{"formula": "orthorhombic K₄Ag₂SbBi", "sg": "Amm2, no. 38", "case": "neutral vacancy on the Sb sublattice, 32-atom host supercell, chemical potentials taken from the elemental phases", "xc": "DFT (LDA)", "remark": "doubtful: it includes the strain energy of another functional's geometry", "defect formation enthalpy ΔHf [eV]": 2.9}